GaZnNb4 in P4/mcc by r2SCAN meta-GGA -> real part of the dielectric function at 633 nm 0.69, ε_2 at 633 nm 26
SrFeBP2O10H2 in C2/c by r2SCAN+U -> magnetic moment per atom 0.00 μB/atom
In3Ir2NiMg3 in P-62m by r2SCAN meta-GGA -> E_f -0.28 eV/atom
Sr3Mn2Cu2As4 in P-3m1 by r2SCAN meta-GGA -> average spin moment per Mn atom including induced moments 4.68 μB
Al4CoY2Ge2 in I4/mmm by r2SCAN meta-GGA -> DOS at the Fermi level 0.20 per eV per atom
PuMgBa2S5 in Cmc21 by r2SCAN+rVV10 -> closest Mg–S contact distance 2.37 Å, closest Pu–S contact distance 2.62 Å, closest Ba–S contact distance 3.07 Å
MnVTiN in I4mm by r2SCAN meta-GGA -> principal EFG component V_zz at the N site -0.16 ×10²¹ V/m², N quadrupolar asymmetry parameter η_Q 0.00, N quadrupolar coupling magnitude 0.081 MHz, maximum nitrogen nuclear quadrupole resonance (NQR) frequency 0.061 MHz
PdAl4Si in I41/amd by r2SCAN meta-GGA -> plasma energy ħω_p 3.89 eV, root mean square (RMS) electron velocity on the Fermi surface 6.30 ×10⁵ m/s, figure of merit ρ_0λ 21.8 ×10⁻¹⁶ Ω m², minimum unscreened plasma frequency 3.87 eV, largest intraband plasma frequency 3.93 eV, ρλ along the most favorable axis 21.8 ×10⁻¹⁶ Ω m²
WAm6O12 in R-3 by r2SCAN meta-GGA -> magnitude of the spin contribution to the americium magnetic moment in the presence of SOC 5.12 μB, net spin magnetic moment including spin–orbit interaction 35.01 μB per formula unit
Ca2RhTaO6 in P21/c by r2SCAN meta-GGA -> cohesive energy including spin-orbit coupling 6.15 eV/atom
La5AuSn2 in Pbam by r2SCAN meta-GGA -> La 5d partial density of states at the Fermi level per eV per La atom 0.71, La 4f partial density of states at the Fermi level per eV per La atom 0.071, Au 5d partial density of states at the Fermi level per eV per Au atom 0.057, Sn 5s partial density of states at the Fermi level per eV per Sn atom 0.010, Sn 5p partial density of states at the Fermi level per eV per Sn atom 0.18
ZnCoLa3 in C2/m by r2SCAN meta-GGA -> plasma energy ħω_p 2.16 eV, root mean square (RMS) electron velocity on the Fermi surface 2.69 ×10⁵ m/s, figure of merit ρ_0λ 30.5 ×10⁻¹⁶ Ω m², minimum unscreened plasma frequency 1.85 eV, largest intraband plasma frequency 2.34 eV, ρλ along the most favorable axis 27.1 ×10⁻¹⁶ Ω m²
NiCr4Ti9 in P63/mmc by r2SCAN meta-GGA -> DOS at the Fermi level 0.95 per eV per atom
CrLa2SbO7 in Imma by r2SCAN+U -> rigidity modulus 89.9 GPa, elastic modulus (E) 230 GPa, Poisson's ratio ν 0.28, density ρ 6.39 g/cm3, bulk modulus B 175 GPa, universal anisotropy factor A_U 0.07
Bi2SrS4 in Pnma by r2SCAN+rVV10 -> energy above the hull (EAH) 1 meV atom⁻¹, cohesion energy 3.81 eV/atom, density ρ 5.86 g/cm3, formation energy with SOC -0.948 eV/atom
V4Zr2Si3C3 in C2/c by r2SCAN meta-GGA -> average QTAIM charge of Zr 1.64 e, average QTAIM charge of V 1.22 e, average QTAIM charge of Si -0.90 e, average QTAIM charge of C -1.82 e